Simulation summary

When an As dangling bond backed by one As atom, one Ga atom and one In atom near the Al₂O₃ interface with the As-terminated (001) face of In₀.₅Ga₀.₅As (1.4 Å into the In0.5Ga0.5As from interface 2, the lower As-terminated (001) face of In0.5Ga0.5As against Al2O3, total charge 0, reaction: As-H + H′2 → As-H′ + HH′) is calculated with r2SCAN (remark: one path at one site in one model; an end point may not be fully relaxed; the path dips below its start; not checked against measurements), the reaction energy (final less initial state) is 0.00 eV.
We ran HSE06 on an O vacancy near the interface of Al-doped HfO2/SiO2 on Si(001) (0.2 Å into the amorphous HfO2 from interface 3, the second interface of SiO2 with HfO2, total charge +1, reaction: H in the O vacancy → the vacancy + H on a nearby anion) (remark: one path at one site in one model; an end point may not be fully relaxed; the path dips below its end; the products have a lower arrangement; not checked against measurements) and found that its reaction energy (final less initial state) is 1.63 eV.
We ran HISS on the oxygen vacancy near the interface between nitrided SiO₂ and the polar faces of 4H-SiC (5.6 Å into the amorphous SiO2 from interface 1, the Si face, (0001), of 4H-SiC against nitrided SiO2, total charge 0, reaction: Si-Si + HF → Si-F + H-Si) (remark: one path at one site in one model; an end point may not be fully relaxed; may include a change elsewhere in the stack; not checked against measurements) and found that its reaction energy (final less initial state) is -2.79 eV.
We ran r²SCAN+rVV10 on a Ge dangling bond with three Ge back-bonds in the near-interface region of Ge(001) covered by SiO₂ (0.7 Å into the Ge from interface 1, total charge 0, reaction: Ge• + HCl → Ge-Cl + H) (remark: one path at one site in one model; the released atom ends up bonded, not free; an end point may not be fully relaxed; the reactants have a lower arrangement; not checked against measurements) and found that its reaction energy (final less initial state) is -0.37 eV.
When threefold-coordinated Ge atom bonded to two Ge and one O, close to the GeO₂/Ge(001) interface (0.9 Å into the Ge from interface 1, total charge -1, reaction: Ge-H → bare Ge + H in a nearby bond) is calculated with HSE06 (remark: one path at one site in one model; a carrier stays in the bands, so the reacting atoms have another charge; not checked against measurements), the reaction energy (final less initial state) is 1.33 eV.
We ran r2SCAN on missing O atom near the interface of an Al₂O₃ film on Al₀.₂₅Ga₀.₇₅N(0001) (1.1 Å into the amorphous Al2O3 from interface 2, the N face, (000-1), of Al0.25Ga0.75N against Al2O3, total charge +2, reaction: among the atoms of H in the O vacancy + H on a nearby anion, a step that breaks Al-O, Al-O, O-Al and O-H and forms O-H) (remark: one path at one site in one model; not checked against measurements) and found that its reaction energy (final less initial state) is -0.35 eV.